Computed values

| Crystal | Space group | System | Method | Remark | Surface energy referenced to the bulk and molecular H₂ [J m-2] |
|---|---|---|---|---|---|
| (11-20)-oriented wurtzite Si₀.₅Ge₀.₅ surface | #186 | 7.9 Å film, hydrogen-capped | DFT-r2SCAN | - | 0.241 |
| tin germanide SnGe₅ | #12 | (100) face, 12.5 Å film, hydrogen-capped | DFT (LDA) | doubtful: it includes the strain energy of another functional's geometry | 0.328 |
| (110)-oriented Ge-IV surface | - | 4.9 Å film, hydrogen-capped | PET-MAD-S 1.6 (machine-learned potential) | - | 0.423 |
| (110)-oriented zinc-blende SiC surface | - | 12.4 Å film, hydrogen-capped | DFT (LDA) | doubtful: it includes the strain energy of another functional's geometry | -0.227 |